DFT results

When the band of the Si-O stretch of O bonded to Hf and Si (mixed with the Hf-O stretch of O bonded to Hf and Si; one mode per cell) at the reacting site after the step O-H* + Hf(MeCp)2Me(OMe) → O-Hf(MeCp)Me(OMe)* + MeCpH on α-cristobalite SiO2(101) surface with 4.9 single silanol groups per nm² (in-plane cell area of 1.6 nm²) is calculated with DFT-PBEsol (remark: such values missed their lab check in r2SCAN+rVV10; the product may have lower forms), the harmonic normal-mode frequency is 1043 cm⁻¹.